DFT results

* TaPd [P4/nmm], (100) surface, 4.9 Å film: MS1 work function Φ 4.09 eV
* tetragonal TaPd5Al4 (110) [P4/mmm, #123], 8.4 Å thin film: DFT-r2SCAN work function Φ 4.71 eV
* trigonal AgAuCuSn (11-20) [P3m1, #156], 6.3 Å thin film: r2SCAN+D3(BJ) work function Φ 4.36 eV
* hexagonal Ta2MoN3 (11-20) [P-6m2, #187], 8.7 Å thin film: DFT-HSE06 work function Φ 4.65 eV
* 4H-Ag (11-20), 5.7 Å thin film: SCAN+rVV10 (remark: doubtful) work function Φ 4.23 eV; vs observed: Ag (Fm-3m): work function 4.7 eV (photoelectric)
* YPd2Ga [Pnma], (100) surface, 10.9 Å film: HISS work function Φ 4.34 eV
* tetragonal Ta3Cr (110) [P4/mmm, #123], 4.5 Å thin film: DFT-HSE06 work function Φ 4.55 eV
* Ti6O [Cmmm], (100) surface, 8.8 Å film: BEEF-vdW work function Φ 4.30 eV
* monoclinic La4GaSb (100) [C2/c, #15], 8.2 Å thin film: HISS work function Φ 2.62 eV
* orthorhombic Sr3Bi2O (110) [Cmcm, #63], 11.3 Å thin film: DFT-r2SCAN work function Φ 2.13 eV
* orthorhombic NiCuAl (001) [Cmcm, #63], 5.7 Å thin film: HSE12s work function Φ 4.62 eV
* cubic Nb4GeSe8 (001) [F-43m, #216], 15.6 Å thin film: DFT-HSE06 work function Φ 4.69 eV
* Y4CSn2 [I4/mmm], (100) surface, 7.1 Å film: DFT-r2SCAN work function Φ 3.24 eV
* cubic NiBi2 (110) [Pa-3, #205], 9.2 Å thin film: DFT-HSE06 work function Φ 4.09 eV
* tetragonal BaCrS2 (100) [P4/nmm, #129], 9.1 Å thin film: DFT-r2SCAN work function Φ 3.37 eV
* PtPdTe3S, Au substituting for Pt in a sheet, 1 in 4: DFT-HSE06 (remark: doubtful) work function Φ 4.43 eV
* AuAg4 [I4/mmm], (110) surface, 6.1 Å film: r2SCAN+SOC work function Φ 4.40 eV
* orthorhombic AuAg (001) [Pmma, #51], 10.0 Å thin film: r2SCAN+rVV10+SOC work function Φ 5.05 eV
* trigonal Ir2BiO6 (11-20) [P-31m, #162], 7.9 Å thin film: HISS (remark: not the ground state; doubtful) work function Φ 6.10 eV
* trigonal La3ZnIn2 (10-10) [P-3m1, #164], 9.4 Å thin film: DFT (LDA) work function Φ 3.37 eV
* BaAgCrTe3 [P21/m], (001) surface, 9.5 Å film: DFT-r2SCAN work function Φ 5.17 eV
* tetragonal LaRhGe (110) [I4_1md, #109], 4.6 Å thin film: DFT-HSE06 work function Φ 3.06 eV
* NbGeTe4, neutral germanium-site vacancy in a sheet, 36-atom host supercell: DFT-r2SCAN (remark: doubtful) work function Φ 4.64 eV
* monoclinic Au2GaTe3 (010) [Cc, #9], 19.7 Å thin film: DFT-PBEsol work function Φ 4.95 eV
* triclinic LaNiCu2 (001) [P-1, #2], 12.0 Å thin film: DFT-HSE06 work function Φ 3.71 eV
* monoclinic Cu2Ni3Sn2 (010) [Cm, #8], 5.8 Å thin film: DFT-PBEsol work function Φ 4.37 eV
* MgRuIrSn [F-43m], (110) surface, 8.9 Å film: DFT-HSE06 work function Φ 4.50 eV
* ScVB4, slab cut parallel to the (11-20) plane, roughly 8 Å in thickness, outermost Sc sites occupied by Lu: MS1 work function Φ 4.14 eV
* orthorhombic YAlC (110) [Cmcm, #63], 13.0 Å thin film: DFT-r2SCAN work function Φ 3.22 eV
* monoclinic CoNiInSb (100) [P2_1, #4], 14.6 Å thin film: r2SCAN+rVV10 work function Φ 4.50 eV
* tetragonal Ru2RhNi2Al5 (110) [P4mm, #99], 6.3 Å thin film: DFT-r2SCAN work function Φ 4.80 eV
* VWAl [P3m1], (11-20) surface, 8.7 Å film: MS0 work function Φ 4.52 eV